Relaxed structures from a DFT study of the aqueous cleavage of the Zn-O bond of Zn(OH)(H2O)2-OSn(OH)3 (a cluster model of an oxide of In, Ga, Zn or Sn, such as IGZO or ITO) by HF with H3O⁺; 3 further explicit waters, its parts already together

They can include metastable forms and fragments. Learned potentials proposed many of the starting structures.

An intermediate (1 F, 18 H, 11 O, 1 Sn and 1 Zn atoms, charge +1, singlet), relaxed in B3LYP-D4 in a continuum of water:
32
pbc="F F F"
O -3.202 0.632 -2.156
Sn -1.697 0.099 -0.983
O -1.688 -1.731 -0.169
O -0.352 -0.34 -2.453
O -0.423 1.539 -0.342
Zn 1.529 1.167 0.263
O 3.274 2.313 0.296
O 1.79 -0.81 0.636
O -2.807 0.689 0.822
F 1.048 1.842 2.043
O 1.432 -2.244 -1.613
O -1.193 0.702 2.802
O -0.258 -1.79 2.123
O 1.963 0.919 -1.818
H -3.963 0.947 -1.64
H -1.234 -2.353 -0.762
H -0.75 -0.408 -3.335
H 4.012 1.991 -0.248
H 1.122 -1.179 1.269
H 1.704 -1.373 -0.184
H -3.576 0.134 1.036
H -2.194 0.71 1.661
H 3.643 2.479 1.179
H 0.727 -1.672 -2.003
H 1.004 -3.095 -1.436
H 1.156 0.519 -2.234
H -0.897 -0.236 2.774
H -0.373 1.204 2.538
H -0.845 -1.878 1.326
H -0.236 -2.659 2.55
H 2.105 1.764 -2.274
H -0.82 2.118 0.33

An intermediate (1 F, 18 H, 11 O, 1 Sn and 1 Zn atoms, charge +1, singlet), relaxed in B3LYP-D4 in a continuum of water:
32
pbc="F F F"
O -2.517 -0.68 -0.795
Sn -1.275 -1.501 0.794
O -2.848 -1.941 1.981
O -1.249 -3.374 0.025
O 0.277 -0.88 -0.429
Zn 0.545 0.956 -1.355
O 1.688 0.007 -2.938
O 1.53 0.275 2.348
O 2.31 1.171 -0.134
F -1.199 0.68 -2.353
O 1.106 2.758 -2.403
O -1.11 0.316 1.757
O 0.287 -2.154 2.292
O -0.498 2.198 0.042
H -3.286 -0.174 -0.484
H -3.186 -2.828 1.782
H 0.949 -1.429 2.44
H 2.627 0.252 -2.94
H 0.569 0.51 2.28
H 1.859 0.698 3.156
H 2.623 2.087 -0.08
H 2.113 0.899 0.798
H 1.679 -0.962 -2.865
H 0.979 2.713 -3.365
H -2.002 -0.083 -1.48
H 0.615 3.546 -2.117
H -1.793 0.437 2.435
H 0.787 -2.948 2.033
H -0.584 -3.44 -0.678
H -0.824 1.569 0.752
H 1.124 -1.243 -0.13
H -1.297 2.563 -0.368

An intermediate (1 F, 18 H, 11 O, 1 Sn and 1 Zn atoms, charge +1, singlet), relaxed in B3LYP-D4 in a continuum of water:
32
pbc="F F F"
O 1.146 1.702 1.15
Sn 2.294 0.386 0.097
O 4.04 0.755 1.052
O 2.871 -1.192 -1.041
O 0.206 -0.366 -0.68
Zn -1.699 -0.6 0.574
O -2.127 -2.353 -0.563
O -2.64 0.502 -1.028
O -1.334 1.177 1.583
F -0.581 -1.653 1.833
O 1.811 -1.02 1.73
O 2.249 1.708 -1.469
O -3.583 -0.801 1.542
O -0.304 1.597 -2.337
H 1.587 1.936 1.982
H 4.644 1.26 0.485
H 3.666 -1.6 -0.664
H -1.437 -3.035 -0.513
H -2.008 1.084 -1.497
H -3.351 1.084 -0.716
H -0.36 1.426 1.435
H -1.854 1.915 1.23
H -2.264 -2.193 -1.511
H 0.82 -1.3 1.783
H 2.33 -1.841 1.697
H -0.048 0.254 -1.431
H 0.643 1.834 -2.129
H -3.579 -0.549 2.48
H -3.959 -1.696 1.517
H -0.332 1.438 -3.293
H 0.364 -1.234 -1.094
H 2.791 1.376 -2.203

The products' complex (1 F, 18 H, 11 O, 1 Sn and 1 Zn atoms, charge +1, singlet), relaxed in B3LYP-D4 in a continuum of water:
32
pbc="F F F"
O 2.798 0.602 0.205
Sn 2.715 -1.316 0.804
O 3.798 -1.172 2.512
O 0.938 -1.797 1.621
O 1.595 -1.649 -1.05
Zn -1.235 0.982 -0.303
O -0.694 0.314 1.617
O 0.636 1.906 -0.6
O -3.255 0.31 -0.012
F -0.71 -0.759 -1.202
O -1.918 2.871 0.495
O 3.952 -2.636 -0.03
O -3.04 -1.98 -1.443
O -1.825 1.715 -2.253
H 3.327 1.136 0.821
H 3.37 -0.581 3.153
H 1.053 -2.05 2.552
H -0.237 0.991 2.139
H 0.796 2.133 -1.529
H 1.443 1.397 -0.298
H -3.371 -0.546 -0.501
H -3.441 0.106 0.918
H -0.093 -0.484 1.626
H -1.225 3.373 0.953
H -2.646 2.797 1.133
H 0.65 -1.257 -1.114
H 4.722 -2.781 0.544
H -2.104 -1.666 -1.489
H -3.372 -1.937 -2.352
H -2.544 2.367 -2.217
H 2.068 -1.402 -1.861
H -2.148 1.014 -2.842

The products' complex (1 F, 18 H, 11 O, 1 Sn and 1 Zn atoms, charge +1, singlet), relaxed in B3LYP-D4 in a continuum of water:
32
pbc="F F F"
O 3.353 -1.22 -2.116
Sn 2.552 0.334 -1.091
O 2.867 1.925 -2.312
O 0.658 -0.091 -1.788
O 1.93 -1.115 0.535
Zn -1.788 -0.263 0.808
O -2.798 1.246 1.948
O -0.962 -1.743 -0.478
O -1.413 1.191 -0.702
F -0.005 0.129 1.678
O -2.216 -1.681 2.352
O 4.207 0.649 0.031
O -3.727 -0.744 0.01
O 1.473 1.738 0.324
H 4.322 -1.181 -2.093
H 2.154 2.008 -2.965
H 0.664 -0.215 -2.751
H -2.904 1.02 2.887
H -0.486 -2.436 0.004
H -0.272 -1.267 -1.022
H -2.146 1.28 -1.33
H -0.638 0.847 -1.229
H -2.342 2.104 1.942
H -1.43 -2.087 2.753
H -2.774 -2.424 2.07
H 1.158 -0.765 1.072
H 0.949 2.399 -0.158
H -3.701 -1.142 -0.875
H -4.325 0.018 -0.067
H 0.826 1.245 0.911
H 2.655 -1.262 1.165
H 4.158 1.505 0.484

The reactants' complex (1 F, 18 H, 11 O, 1 Sn and 1 Zn atoms, charge +1, singlet), relaxed in B3LYP-D4 in a continuum of water:
32
pbc="F F F"
O 1.284 -0.164 -2.442
Sn 0.851 1.704 -1.691
O 0.67 3.433 -0.614
O -1.138 1.318 -1.816
O 1.504 0.869 0.086
Zn 0.356 -0.557 0.99
O 0.727 -2.051 2.333
O 0.904 -1.899 -0.575
O -1.532 -0.434 0.155
F -0.79 -4.189 1.807
O -1 -3.807 -0.55
O 1.833 2.676 -3.143
O -0.024 0.775 2.556
O -0.879 3.076 1.55
H 0.868 -0.315 -3.306
H 0.567 4.217 -1.175
H -1.66 2.117 -1.633
H 0.185 -2.867 2.2
H 1.741 -2.359 -0.401
H 1.064 -1.316 -1.394
H -1.512 0.218 -0.609
H -2.189 -0.089 0.78
H 0.618 -1.799 3.264
H -1.866 -3.434 -0.781
H -0.383 1.646 2.209
H -0.341 -3.075 -0.69
H 2.154 2.051 -3.813
H -0.926 -4.047 0.788
H -0.657 0.46 3.22
H -1.798 3.011 1.247
H 1.714 1.572 0.723
H -0.346 3.258 0.727

The reactants' complex (1 F, 18 H, 11 O, 1 Sn and 1 Zn atoms, charge +1, singlet), relaxed in B3LYP-D4 in a continuum of water:
32
pbc="F F F"
O -2.534 -1.272 -0.188
Sn -1.074 -1.228 1.419
O -2.538 -1.356 2.808
O -0.803 -3.235 1.412
O 0.385 -0.899 -0.004
Zn 1.02 0.83 -0.958
O 1.779 2.618 -1.861
O 0.484 -0.1 -2.804
O -0.914 1.763 -0.882
F -2.05 -0.142 -2.304
O 3.033 0.11 -1.162
O -1.065 0.812 1.635
O 0.543 -1.143 3.023
O 1.41 1.62 1.004
H -2.327 -0.794 -1.096
H -2.766 -2.283 2.982
H 1.153 -0.389 2.931
H 2.44 2.474 -2.557
H 0.663 0.441 -3.589
H -0.511 -0.191 -2.751
H -1.482 1.178 -1.443
H -1.191 1.565 0.047
H 1.09 3.17 -2.266
H 3.585 0.3 -0.385
H -3.434 -1.023 0.08
H 3.088 -0.852 -1.28
H -1.633 1.104 2.364
H 1.103 -1.938 3.068
H -0.065 -3.498 0.84
H 0.544 1.455 1.464
H 0.529 -1.678 -0.563
H 1.54 2.581 1.015

An intermediate (1 F, 18 H, 11 O, 1 Sn and 1 Zn atoms, charge +1, singlet), relaxed in B3LYP-D4 in a continuum of water:
32
pbc="F F F"
O 1.209 -0.698 -2.544
Sn 0.975 1.23 -1.859
O 0.899 3.003 -0.832
O -1.036 1.081 -2.113
O 1.482 0.396 -0.053
Zn 0.219 -0.941 0.948
O 1.901 -1.817 1.934
O 0.308 -2.277 -0.659
O -1.676 -0.254 0.104
F -0.878 -2.483 2.042
O -2.917 -2.555 0.831
O 2.143 2.057 -3.265
O -0.142 0.416 2.499
O -0.551 2.817 1.426
H 0.84 -0.812 -3.433
H 0.803 3.774 -1.411
H -1.463 1.95 -2.03
H 1.792 -1.989 2.884
H 0.927 -3.007 -0.504
H 0.663 -1.773 -1.457
H -1.538 0.223 -0.768
H -2.084 0.406 0.688
H 2.701 -1.27 1.863
H -2.73 -1.744 0.298
H 0.595 0.49 3.124
H -2.96 -3.293 0.2
H 2.425 1.389 -3.911
H -1.804 -2.597 1.534
H -0.285 1.336 2.124
H -1.486 2.926 1.198
H 1.724 1.095 0.576
H -0.057 2.923 0.566

An intermediate (1 F, 18 H, 11 O, 1 Sn and 1 Zn atoms, charge +1, singlet), relaxed in B3LYP-D4 in a continuum of water:
32
pbc="F F F"
O 1.626 -0.137 2.074
Sn 0.406 -1.578 1.257
O 1.522 -3.239 1.644
O -0.896 -1.812 2.807
O -0.809 -0.043 0.54
Zn -0.264 1.703 -0.364
O -2.14 2.586 0.176
O 0.723 2.236 1.424
O 1.578 1.071 -1.203
F -1.205 0.91 -2.206
O 0.037 3.553 -1.374
O 1.338 -1.473 -0.603
O -1.064 -2.955 0.068
O -0.581 -1.381 -2.35
H 1.756 -0.28 3.025
H 1.359 -3.565 2.543
H -1.235 -2.624 -0.836
H -2.667 2.926 -0.566
H 1.465 2.846 1.289
H 1.128 1.372 1.756
H 1.636 0.086 -1.03
H 1.612 1.171 -2.167
H -2.724 1.965 0.641
H -0.283 4.334 -0.895
H -0.935 -0.115 -2.307
H 0.966 3.744 -1.587
H 2.063 -2.111 -0.691
H -1.934 -3.035 0.495
H -0.72 -2.635 3.289
H -0.366 -1.673 -3.25
H -1.647 -0.38 0.191
H 0.258 -1.47 -1.788
